DFT results

Calculations on B replacing Si at the (211) twin in C11b-structured WSi2 (solute on the Si site 3.4 Å away from the interface plane, boundary area of 0.85 nm² per solute atom) with r²SCAN (remark: not checked against measurements) yield a bulk-to-segregation-site energy difference for the solute, substitutional in bulk WSi2 as reference (negative = exothermic segregation) of -0.12 eV.